## Au4Ga3 in I4/mmm
PET-OMat-S (machine-learned potential) results
remark: without LO-TO splitting
highest optical phonon frequency at Γ: 212 cm-1